compound & system & theory & remark & distance from C to its nearest bonded F neighbour [Å] & longest C–F bond length [Å] & d(C–C) [Å] & vertical distance above the highest heavy atom of the adsorbate-free surface [Å] \\
\hline
CH₃-terminated amorphous SiO₂ (4.1 Si-CH₃ nm⁻²) & C atom (in C5H2F6O2; bonded to 3 F and C; one of 2 alike) of reacted hexafluoroacetylacetone (enol) (turned into C6H5F6O2 (with CH3 from the slab, on Si)), coverage 0.69 per nm² & r2SCAN+rVV10 & one small patch, and a learned potential made the glass; other products may be lower & 1.34 & 1.35 & 1.51 & -0.9 \\